Simulation summary

| Formula | Case | Theory | Remark | Segregation energy from a substitutional site in bulk RuAl (negative if bound) (most stable site) [eV] |
|---|---|---|---|---|
| Co-for-Ru substitution at the CSL interface of RuAl(110) and TiN(111) (N-terminated) | solute coverage 1 atom per 1.64 nm², 13:21 coincidence cell, 11.3° rotation, TiN strained 1.7% and -1.2% | RPBE | not checked against measurements; an idealized interface, with no sites tried inside the TiN | -0.45 |